DFT results

At the G0W0 with spin-orbit coupling level, trigonal AlO6TeY (P312) shows a calculated energy band gap of 6.46 eV.